Na2InGaGe4N8 [P1]
functional: r2SCAN+rVV10
cell volume per atom: 12 Å3/atom

GaPtTi(0001) surface [P63/mmc]
functional: r2SCAN
r²SCAN adsorption energy E_ads of molecularly adsorbed CH4: -0.20 eV